N-decorated O vacancy near the interface of amorphous HfO2 on amorphous InGa3Zn2O8 (0.2 Å from interface 1 on the amorphous HfO2 side) was studied in TASK (remark: one site in one model; the glass itself may hold the carrier; includes a wider rearrangement of the stack; the same calculation in HSE06 missed its lab check), where its (+3/+2) charge transition level above the VBM of amorphous InGa3Zn2O8 equals 2.38 eV and its (+2/-1) charge transition level above the VBM of amorphous InGa3Zn2O8 equals 2.25 eV.
The etch step (*O)2SiF2 + Cl2(g) → (*O)SiClF2 + *OCl (Cl2 breaking the Si-O back bond) on α-quartz SiO2(0001) with a geminal silanol density of 9.7 nm⁻² (simulation cell of 1.44 nm²) was studied in HSE06-D3(BJ)//r2SCAN+rVV10 with a CCSD(T) cluster correction (remark: r2SCAN+rVV10 missed its lab check on barriers; a lower path may exist), where its intrinsic activation barrier (referenced to the adsorbed reactants) equals 3.41 eV, its relative TS energy (separated reactants = 0) equals 3.09 eV and its overall activation barrier ΔE‡ (largest uphill difference between any state and a subsequent one) equals 3.41 eV.
the aqueous cleavage of the Si-Cl bond of Si(OSiH3)2(OH)-Cl (a cluster model of SiO2 with leftover Cl) by HF (with 3 extra explicit water molecules and 1 M etchant, via a direct route with no adduct, other than the lowest route identified) was studied in ωB97M-V/SMD//B3LYP-D4 (remark: this method missed its lab check), where its ΔG‡(25 °C, largest rise from reactants or any earlier minimum) equals 48.9 kJ/mol.
The reaction Zr* + 4 F* + HCl(g) → Zr vacancy + ZrF3Cl(g) + HF(g) at a top Zr atom (originally bonded to 6 F) on β-ZrF4 (-111) surface (surface area of 1.80 nm² per cell) was studied in ωB97M-V//r2SCAN+rVV10 (remark: r2SCAN+rVV10 missed its lab check on which materials etch), where its overall reaction energy, normalised to the number of atoms removed equals 2.96 eV.
Within r2SCAN-D4//ωB97X-D3(BJ), the gas-phase ion-pair formation e⁻ + InMe(OAc) → In(OAc)⁺ + CH3⁻ + e⁻ (remark: not checked against measurements) is found to have a 0 K thermochemical threshold energy of 9.44 eV.
MoO2F2 + SiH3N(CH3)2 → MoO2(N(CH3)2)F + SiH3F (ligand exchange, gas phase) was studied in CCSD(T)//ωB97X-D3(BJ) (remark: not checked against measurements; its basis overbinds saddles with such heavy atoms, so the barrier is probably too low), where its ΔH‡(298 K) relative to separated reactants on the singlet surface equals -44.0 kJ/mol.
H on N's site in wurtzite AlN (P63mc) (neutral, H relaxed off the site, like an interstitial beside a vacancy, 1e20 defects/cm³) was studied in HSE06 (partly with r2SCAN force constants) + T-matrix and Boltzmann transport (remark: the same calculation in r2SCAN missed its lab check), where its phonon thermal conductivity normal to the c-axis at 300 K equals 132 W/m-K and its lattice thermal conductivity along the c axis at 300 K equals 133 W/m-K.
Within r2SCAN+rVV10, Zn-doped polar orthorhombic ZrO2 (Pca2₁) with Zn on 3.12% of cation sites and charge-compensating vacancies on 1.56% of O sites (single-domain (111) epitaxial film at -2% in-plane biaxial strain, single Zr31ZnO63 SQS, 1 ∥ long axis, 3 ∥ polarization defined relative to the fluorite phase) (remark: not checked against measurements) is found to have an effective piezoelectric coefficient d33,f of a clamped film along the film normal of -4.08 pm/V.
An O atom (bonded to 2 In and 2 Zn; 3.15 Å from the defect) at an O vacancy (charge 0; the missing O was bonded to 2 In and 2 Zn; nearest metals In at 1.7 Å, Zn at 2.2 Å, In at 2.4 Å, Zn at 2.6 Å and Zn at 3.3 Å) in amorphous In-Zn oxide (In:Zn = 2:1) was studied in r²SCAN (remark: such values missed their lab check; a learned potential made the glass), where its nuclear quadrupole coupling constant C_Q of ¹⁷O equals -1.99 MHz and its η (EFG) equals 0.71.
Within harmonic transition-state theory on optB88-vdW//rev-vdW-DF2, loss of one H atom from adsorbed SiHBr2 to the surface, forming SiBr2* and H*, on Si-terminated TiSi2 (C54) (111) (remark: the same calculation in rev-vdW-DF2 missed its lab check on barriers) is found to have a log₁₀ of the forward rate constant k_f (s⁻¹) at 200 °C of 10.1, a log₁₀ of the forward rate constant k_f (s⁻¹) at 300 °C of 10.5, a log₁₀ of the forward rate constant k_f (s⁻¹) at 400 °C of 10.9 and a log10 of the reverse rate coefficient in s⁻¹ per surface site at 300 °C, for unit coverages of the reacting species of 9.9.
Within ωB97X-D3(BJ), gaseous Fe(allyl)⁺ (triplet, cation of: (allyl)iron) (remark: a ground state's spin is unsure) is found to have a vibrational zero-point energy of 1.903 eV.
Within ωB97M-V//ωB97X-D3(BJ), gaseous MoCl(NH2) (name: amidochloromolybdenum) (remark: not checked against measurements) is found to have an ionisation energy (vertical) of 8.02 eV, an adiabatic ionization potential of 7.67 eV and a vertical electron affinity of 0.89 eV.
the elementary step AlHI2* → AlI2* + H* at the Al/Co-terminated (110) surface of CoAl was studied in rev-vdW-DF2 (remark: this method missed its lab check; an adsorbate has partly split; only an estimate, as no saddle converged), where its barrier height from the adsorbed reactant to the transition state equals 0.39 eV.
Within r2SCAN+rVV10, two layers of pseudomorphic Re on Ru(0001) (remark: the added element's arrangement is assumed) is found to have a work function φ of 5.31 eV.
Within DD-PBE0 on HSE06 geometries, a substitutional aluminum impurity at the gallium site paired with a gallium vacancy (Al_Ga–V_Ga) in wurtzite gallium(III) nitride (charge -1, spin 1, about C1 symmetry, nucleus: Ga with 4 N at 1.92 to 1.96 Å, 1.92 Å from the atom with the most spin, the highest in isotropic coupling's size of 3 such) (remark: the isotropic part lacks core polarization) is found to have an A_iso(⁶⁹Ga) of -48.8 MHz and a ⁶⁹Ga anisotropic hyperfine parameter b (A∥ = a + 2b) of 0.45 MHz.
The reaction S-H* + MoO2Cl2 → S-MoO2Cl* + HCl (first ligand exchange) on Ge(100)-(2×1), with one SH and one H on each dimer, and every SH on the same side of the row (1.28 nm² cell) was studied in transition-state theory on rev-vdW-DF2//r2SCAN+rVV10 (remark: r2SCAN+rVV10 missed its lab check on barriers), where its log10 of the rate coefficient in s⁻¹ for crossing the barrier out of the adsorbed state at 300 °C equals 7.4 and its log10 of the rate coefficient in s⁻¹ for crossing the barrier out of the adsorbed state at 400 °C equals 8.1.